Simulation summary

(1 1 0)-oriented Ag₈Sb surface (I4/mmm), 12.3 Å film by DFT (PBEsol) => surface energy 1.2 J/m²
Al₃Au₂IrZrHf₂ (Amm2), V_Au× center, 36-atom cell, from the pure elements by r2SCAN meta-GGA => formation energy E_f 3.3 eV
In₃ScC₂S₂ (R3̄m) by DFT (PBEsol) => cell volume per atom 16 Å³/atom
(112̄0)-oriented Pb₃MgS₄ surface (R3̄m), 4.0 Å film by r2SCAN meta-GGA => VBM depth below vacuum 5.3 eV
(1 1 0)-oriented CdBeSe₂ surface (I4̄2d), 8.0 Å film by r2SCAN meta-GGA => surface energy 0.4 J/m²
CuAgSb (P4/nmm) by r2SCAN meta-GGA => lattice constant a 4.222 Å, c 6.335 Å
NbZrI₆ (C2/m) by PBEsol+DMFT => maximum dynamically screened moment of a d shell in the paramagnetic state 1.494 Bohr magnetons, largest instantaneous d-shell magnetic moment 2.069 Bohr magnetons, quasiparticle mass enhancement 2.537
Ga₇BAs₄Sb₄ (P1), As_Sb× center (site 2 of 4), 32-atom cell, from the pure elements by optB88-vdW (remark: doubtful: it includes the strain energy of another functional's geometry) => formation energy E_f -0.5 eV
(1 0 0)-oriented GaZn₃Ca surface (I4mm), 6.3 Å film by DFT (PBEsol) => DOS near EF (about ±0.2 eV) 0.568 states/eV per atom
GaIn₂Al₅Sb₄As₄ (P1) by PBEsol+D3(BJ) (remark: doubtful: the gap is so narrow that the bands may be inverted) => directional harmonic mean hole mass ⟨1/mh*⟩⁻¹ 0.239 m0
(0 0 1)-oriented ScAsSe surface (Pnma), 9.0 Å film by HSE06 hybrid DFT => VBM depth below vacuum 5.0 eV
GaIn₆P₅As₂ (Cm) by r2SCAN meta-GGA => lattice constant a 7.225 Å, unit-cell edge length b 4.172 Å, c 24.02 Å
AlSc₅YN₇ (Cm), V_Sc× center (site 2 of 5), 28-atom cell by r2SCAN meta-GGA => average outward breathing displacement of the defect's nearest neighbours 0.118 Å, largest displacement of a host atom 0.196 Å
CuNi₄Y₂As₃ (P4̄m2), V_As× center (4-fold site), 30-atom cell, from the pure elements by HSE06 hybrid DFT (remark: doubtful: it includes the strain energy of another functional's geometry) => formation energy E_f 3.8 eV
Cu₉Zr₂Y (R3̄m), Zr_Cu× center (site 1 of 3), 36-atom cell by HSE06 hybrid DFT => DOS near EF (about ±0.4 eV) 0.644 states/eV per atom
(0 1 0)-oriented HgSn₅Se₆ surface (C2/m), 12.5 Å film by HSE06 hybrid DFT (remark: doubtful: this k-mesh is coarse for a metal) => VBM depth below vacuum 4.6 eV
HfSnS4 (P21/m), sheet, 1 layer by HSE12 => VBM depth below vacuum 7.4 eV
Pb₂MgS₃ (P3̄m1) by DFT (PBEsol) => C13 49.47 GPa, C33 104.6 GPa, C44 45.63 GPa, Voigt-Reuss-Hill Poisson ratio ν_VRH 0.285, longitudinal wave velocity of the polycrystalline aggregate 4.101 km s⁻¹, polycrystalline transverse sound velocity 2.249 km s⁻¹
Sn₃Ba₄O₁₀ (I4/mmm), Bi_Sn center (site 1 of 2), 1 in 6 by DFT (PBEsol) (remark: doubtful) => M_tot per cell 0.368 Bohr magnetons, largest local spin magnetic moment μ_spin 0.055 Bohr magnetons
CuAu₄Pd₃ (C2/m), V_Cu× center, 32-atom cell by DFT (PBEsol) (remark: doubtful: the average over energy may be far from the value at the Fermi level itself, and can even change the other way) => DOS near EF (about ±0.4 eV) 0.637 states/eV per atom
Ba₂CN₂Br₂ (C2/m) by r2SCAN meta-GGA => cell volume per atom 27 Å³/atom
(1 0 0)-oriented orthorhombic CrB surface, 4.3 Å film by DFT (PBEsol) => E_vac − EF 4.6 eV [observed: CrB (Cmcm): work function 3.03 eV (298 K)]
Ag₂Pd (Pnma) by HISS => DOS near EF (about ±0.4 eV) 0.210 states/eV per atom
Ga2Al3As2Sb3 (R3m), (11-20) surface, 8.4 Å film by HSE12s => VBM depth below vacuum 5.3 eV